Calculated properties

According to PBEsol on r2SCAN geometries, In diffusion via vacancies in hexagonal WC [P-6m2] (C-substitutional, in a pair with V_C, rich limits at Δμ_i = 0 or zero vacancy formation energy, whichever is reached first, without other compounds) (remark: the same calculation in r2SCAN missed its lab check; an upper bound; diffusion in real samples may be far faster) has an activation energy of diffusion with equilibrium vacancies, W-rich of 4.81 eV and an activation energy of diffusion with equilibrium vacancies, C-rich of 5.30 eV.

According to DFT (LDA), α-In2Se3-type AlGaSe2Te monolayer, atomic planes Se/Al/Te/Ga/Se from bottom to top (vs. polar structure (tetrahedral metal below), AbCaB phase with octahedral metals and centred middle anion, lattice relaxed separately) (remark: not checked against measurements; rough, as the gap is nearly or fully closed; the gap closes away from the polar form, so it's sensitive to the k-mesh; the polar form is unstable) has a total energy referenced to the polar state of -252.33 meV per 5-atom cell.

According to r2SCAN on HSE06 geometries, Au incorporated on the Ga sublattice in wurtzite GaN (charge +1, spin 3/2, about C3v symmetry, nucleus: N with 3 Ga at 1.95 to 1.96 Å and 1 Au at 2.12 Å, 2.12 Å from the atom with the most spin, mean of 4 alike) has a ¹⁴N quadrupole coupling constant e²qQ/h of 2.49 MHz and a net spin within the atom's Voronoi cell of 0.429 electrons.

At the DFT-HSE06 level, O incorporated on the S sublattice neighboring a H interstitial in molybdenite (MoS2) [P63/mmc] (2H polytype, lattice fixed to experiment, defect charge 0, point group Cs) shows a hydrogen–oxygen bond distance in the defect center of 0.967 Å.